Q: What does DFT-PBEsol give for the (010) surface of Cu2SiS2Se in Imm2 (16.5 Å film)?
A: The surface energy is 0.37 J/m2.

Q: What does DFT-PBEsol give for the (112̄0) trigonal ordered Sr₀.₅Ca₀.₅CuAs surface in P3̄m1 (8.3 Å film)?
A: The surface energy is 1.04 J/m2.

Q: What does PET-OMat-S (machine-learned potential) give for the (110) tetragonal Hf₂MoRu surface in P4/mmm (11.4 Å film)?
A: The surface energy is 2.07 J/m2.

Q: What does hybrid DFT (HSE06) give for the (110) cubic RuRhZnSn surface in F4̄3m (6.5 Å film) (remark: doubtful: it includes the strain energy of another functional's geometry)?
A: The surface energy is 1.77 J/m2.

Task: estimate the DFT (r2SCAN) result for the (112̄0) hexagonal Zr₂Se surface in P6₃/mmc (6.9 Å film).
Answer: surface energy 1.58 J/m2

Task: estimate the DFT (r2SCAN) result for the (010) surface of Al2AsSb in R-3m (7.6 Å film).
Answer: surface energy 0.58 J/m2

Task: estimate the HSEsol result for the (10-11) surface of HfCu2 in P6/mmm (6.7 Å film) (remark: doubtful: it includes the strain energy of another functional's geometry).
Answer: surface energy 1.87 J/m2

Q: What does hybrid DFT (HSE06) give for the (110) tetragonal Pt₃Au surface in P4/mmm (5.9 Å film) (remark: doubtful: it includes the strain energy of another functional's geometry)?
A: The surface energy is 1.71 J/m2.

Task: estimate the HSEsol+SOC result for the (112̄0) rhombohedral BaSiF₆ surface in R3̄m (7.2 Å film) (remark: doubtful: it includes the strain energy of another functional's geometry).
Answer: surface energy 0.28 J/m2

Q: What does hybrid DFT (HSE06) give for the (112̄0) rhombohedral PtAu₃ surface in R3̄m (7.1 Å film) (remark: doubtful: it includes the strain energy of another functional's geometry)?
A: The surface energy is 1.25 J/m2.

Task: estimate the DFT (r2SCAN) result for the (010) orthorhombic Cu₂GeSe₂Te surface in Imm2 (11.9 Å film).
Answer: surface energy 0.34 J/m2

Q: What does DFT (r2SCAN) give for the (100) tetragonal Cu₂InFeSe₄ surface in I4̄2m (14.1 Å film)?
A: The surface energy is 0.71 J/m2.

Q: What does rMS-RPBEl give for the (110) tetragonal Y₂PtIn surface in P4/mmm (10.0 Å film) (remark: doubtful: it includes the strain energy of another functional's geometry)?
A: The surface energy is 0.90 J/m2.

Q: What does MACE-MPA-0 (machine-learned potential) give for the (001) monoclinic Na₂IrO₄ surface in C2/m (5.2 Å film)?
A: The surface energy is 0.44 J/m2.

Q: What does hybrid DFT (HSE06) give for the (112̄0) hexagonal ordered Ba₀.₅Ca₀.₅Ni₂Ge surface in P6̄m2 (8.1 Å film) (remark: doubtful: it includes the strain energy of another functional's geometry)?
A: The surface energy is 1.15 J/m2.

Q: What does DFT-PBEsol give for the (112̄0) hexagonal Ti₄GaC₂Se surface in P6̄m2 (4.7 Å film)?
A: The surface energy is 2.35 J/m2.

Task: estimate the MACE-MPA-0 (machine-learned potential) result for the (110) tetragonal EuCrO₄ surface in I4₁/amd (7.7 Å film).
Answer: surface energy 0.62 J/m2

Q: What does hybrid DFT (HSE06) give for the (100) tetragonal Ti₄VIr₃ surface in I4/mmm (6.5 Å film) (remark: doubtful: it includes the strain energy of another functional's geometry)?
A: The surface energy is 2.08 J/m2.

Task: estimate the DFT (r2SCAN) result for the (110) orthorhombic AgZn₄ surface in Immm (9.2 Å film) (remark: doubtful: the cells may differ in a second way, such as a distortion that only some of them made, so their differences needn't come from the stated change).
Answer: surface energy 0.54 J/m2

Task: estimate the DFT (r2SCAN) result for the (100) surface of Mg7In2Ga2 in C2/m (10.3 Å film) (remark: doubtful: it includes the strain energy of another functional's geometry).
Answer: surface energy 0.76 J/m2

Q: What does DFT (r2SCAN) give for the (100) tetragonal BaCuSn surface in P4/nmm (4.7 Å film)?
A: The surface energy is 0.60 J/m2.

Q: What does DFT (r2SCAN) give for the (010) surface of Zr6N5O in C2/m (14.5 Å film)?
A: The surface energy is 3.01 J/m2.

Q: What does DFT-PBEsol give for the (001) surface of RbAuCdS2 in Pcca (13.9 Å film)?
A: The surface energy is 0.56 J/m2.

Q: What does DFT (r2SCAN) give for the (100) surface of CsBeF3 in P212121 (7.2 Å film)?
A: The surface energy is 0.27 J/m2.

Q: What does DFT-PBEsol give for the (001) tetragonal CoNi₂Al₂ surface in I4/mmm (7.2 Å film)?
A: The surface energy is 2.55 J/m2.

Q: What does SevenNet-l3i5 (machine-learned potential) give for the (001) triclinic InSeO₃F surface in P1̄ (19.6 Å film)?
A: The surface energy is 0.23 J/m2.

Q: What does r2SCAN+D4+SOC give for the (112̄0) hexagonal SrAgP surface in P6₃/mmc (8.7 Å film) (remark: doubtful: it includes the strain energy of another functional's geometry)?
A: The surface energy is 1.05 J/m2.

Task: estimate the r2SCAN+D3(BJ)-ATM+SOC result for the (110) cubic HfPdAgAl surface in F4̄3m (13.6 Å film) (remark: doubtful: it includes the strain energy of another functional's geometry).
Answer: surface energy 1.71 J/m2

Task: estimate the HSE12s result for the (010) surface of Au3Ag4 in Immm (8.2 Å film) (remark: doubtful: it includes the strain energy of another functional's geometry).
Answer: surface energy 0.89 J/m2

Q: What does DFT (r2SCAN) give for the (100) surface of Fe4Co4Ni5 in I4/m (13.4 Å film)?
A: The surface energy is 2.62 J/m2.

Q: What does BEEF-vdW give for the (001) surface of Hf2N in Pnnm (4.8 Å film) (remark: doubtful: it includes the strain energy of another functional's geometry)?
A: The surface energy is 2.37 J/m2.

Q: What does hybrid DFT (HSE06) give for the (010) surface of Sc2NiAs in Amm2 (3.7 Å film) (remark: doubtful: it includes the strain energy of another functional's geometry)?
A: The surface energy is 1.58 J/m2.